- cleavage of the Si–H bond in SiH(SiH3)2-H (Si cluster model) by aqueous OH⁻, 6 added explicit waters, c(etchant) = 1 mol/L, along the associative path: r2SCAN-D4/SMD//B3LYP-D4 (remark: this method missed its lab check) Gibbs free energy of the reactant complex relative to the separated reactants at 25 °C 27.3 kJ mol⁻¹, ΔG_TS1 relative to the sum of the isolated reactants (Si–O bond making, T = 25 °C) 54.0 kJ mol⁻¹, relative Gibbs energy of the intermediate adduct (25 °C, separated reactants taken as zero) 39.9 kJ mol⁻¹, Gibbs free energy of TS2 (Si–H bond cleavage with H transfer) relative to the separated reactants at 25 °C 60.3 kJ mol⁻¹, Gibbs free energy of the product complex relative to the separated reactants at 25 °C -57.0 kJ mol⁻¹
- aqueous cleavage of the Al-O bond of [C2H8AlO8]⁺ (SMILES O=C1[O][Al+:1](<-[OH2])(<-[OH2])(<-[OH2])(<-[OH2:2])[O]C1=O, between its mapped atoms) by water, neat H₂O, water-exchange pathway, 3 added explicit H₂O: PBE0-D3(BJ)/SMD//B3LYP-D4 (remark: this method missed its lab check) Gibbs free energy of the reactant complex relative to the separated reactants at 25 °C -23.6 kJ mol⁻¹, free energy barrier to Al–O bond breaking measured from the isolated reactants at 25 °C 8.7 kJ mol⁻¹, Gibbs free energy of the product complex relative to the separated reactants at 25 °C -27.5 kJ mol⁻¹